Relaxed structures from a DFT study of one impact of a neutral 50 eV Ar atom on β-Si3N4(0001) with 6.0 NH2 and 6.0 NH per nm²; incident along the normal, aimed at a point 0.1 Å from the highest Si atom, on a line that passes 0.52 Å from H 0.9 Å above the top and 0.98 Å from N at the top

They can include metastable forms, forms that only their symmetry keeps from distorting, and reference structures, such as a clean host or a free molecule. Many lattices were held, and may come from another functional. Learned potentials proposed many of the starting structures, and made any amorphous part.

A slab after an impact (45 H, 69 N and 45 Si atoms), relaxed in r2SCAN with the first 60 atoms held:
159
Lattice="-6.5791 11.3953 0 -13.1581 0 0 0 0 23.3" pbc="T T F"
H -2.251 0.976 2
H -6.299 1.361 2
H -11.187 1.461 2
H -8.83 4.775 2
H -12.878 5.159 2
H -4.608 5.26 2
H -15.409 8.573 2
H -6.299 8.957 2
H -11.187 9.058 2
H -8.612 1.866 2.36
H -13.816 2.727 2.36
H -3.89 3.005 2.359
H -15.191 5.664 2.36
H -7.236 6.525 2.36
H -10.469 6.803 2.359
H -8.612 9.463 2.36
H -13.816 10.323 2.36
H -17.048 10.602 2.359
N -4.386 0 3.197
Si -2.672 0.212 3.197
Si -5.427 1.379 3.197
Si -11.638 2.207 3.197
N -13.362 2.392 3.197
N -8.549 2.426 3.197
N -4.406 2.779 3.197
N -10.965 3.798 3.197
Si -9.251 4.011 3.197
Si -12.006 5.177 3.197
Si -5.059 6.006 3.197
N -15.128 6.225 3.197
N -6.782 6.191 3.197
N -10.985 6.577 3.197
N -4.386 7.597 3.197
Si -15.83 7.809 3.197
Si -5.427 8.975 3.197
Si -11.638 9.804 3.197
N -13.362 9.989 3.197
N -8.549 10.023 3.197
N -17.564 10.375 3.197
N -8.772 0 4.649
N -2.173 1.02 4.649
N -11.188 1.372 4.649
N -6.376 1.406 4.649
Si -8.099 1.591 4.649
Si -14.31 2.42 4.649
Si -3.908 3.586 4.649
N -2.193 3.799 4.649
N -8.752 4.818 4.649
N -12.955 5.205 4.649
N -4.609 5.171 4.649
Si -14.678 5.389 4.649
Si -7.731 6.218 4.649
Si -10.487 7.384 4.649
N -8.772 7.597 4.649
N -15.331 8.617 4.649
N -11.188 8.969 4.649
N -6.376 9.003 4.649
Si -8.099 9.188 4.649
Si -14.31 10.017 4.649
Si -17.066 11.183 4.649
Si -2.692 0.199 6.095
Si -5.416 1.389 6.107
Si -11.679 2.254 6.05
N -13.39 2.357 6.123
N -8.548 2.402 6.103
N -4.394 2.795 6.1
N -10.966 3.803 6.106
Si -9.241 4.015 6.095
Si -11.999 5.194 6.122
Si -5.06 6.007 6.103
N -15.092 6.212 6.117
N -6.767 6.247 6.072
N -10.986 6.596 6.095
N -17.53 7.594 6.101
Si -15.822 7.788 6.101
Si -5.431 8.95 6.101
Si -11.641 9.788 6.113
N -13.386 9.987 6.106
N -8.537 10.023 6.091
N -17.569 10.39 6.102
N -10.983 11.381 6.102
N -8.712 4.877 7.436
N -11.083 1.456 7.519
Si -7.714 6.232 7.535
N -6.366 8.979 7.545
N -2.275 1.012 7.551
N -6.344 1.392 7.561
Si -8.002 1.771 7.638
Si -14.366 2.352 7.587
Si -3.909 3.606 7.574
N -12.911 5.153 7.601
N -4.597 5.194 7.558
Si -14.631 5.379 7.59
Si -10.458 7.378 7.564
N -15.408 8.639 7.551
N -11.19 8.95 7.56
Si -8.078 9.206 7.555
Si -14.292 9.933 7.562
Si -17.131 11.15 7.567
H -10.204 1.993 7.68
N -15.325 3.786 7.688
N -8.751 7.622 7.654
N -8.775 0.02 7.812
H -8.619 4.21 8.236
H -8.783 0.067 8.851
N -8.519 2.587 8.945
N -4.464 2.738 8.929
N -6.754 6.139 8.947
N -15.112 6.308 8.935
N -10.885 6.452 8.947
N -13.33 9.922 8.939
N -8.528 10.131 8.925
Si -2.766 0.236 9.042
N -13.41 1.94 8.979
Si -5.052 6 9.045
Si -15.867 7.818 9.036
Si -5.465 8.964 9.036
Si -11.636 9.761 9.044
N -17.694 10.397 8.96
Si -5.456 1.357 9.072
Si -11.947 5.107 9.077
N -4.408 7.61 9.122
N -11.025 11.354 9.141
H -13.594 0.948 9.167
Si -11.749 2.096 9.222
N -11.11 3.663 9.293
H -10.035 6.268 9.482
H -7.143 6.703 9.704
H -8.631 9.525 9.737
H -3.916 2.967 9.755
H -14.79 5.849 9.794
H -13.883 9.743 9.782
H -17.515 11.052 9.774
Si -9.715 2.747 10.105
N -10.729 1.37 10.32
N -2.394 0.988 10.542
N -4.609 5.241 10.506
N -12.952 5.312 10.493
H -11.088 7.934 10.454
N -15.351 8.634 10.472
N -11.236 8.938 10.489
N -6.424 8.888 10.471
N -6.264 1.421 10.574
H -7.081 2.025 10.646
H -1.638 1.644 10.687
H -6.843 9.752 10.804
H -5.073 4.415 10.86
H -12.912 6.233 10.923
H -6.456 0.534 11.028
H -14.597 8.24 11.024
H -3.187 1.17 11.148
H -16.055 9.054 11.067
H -12.769 4.608 11.202
H -3.971 5.666 11.163
H -5.95 8.419 11.239
H -10.657 9.405 11.177
H -8.297 4.154 11.417
N -9.042 3.473 11.498
H -9.56 3.566 12.362
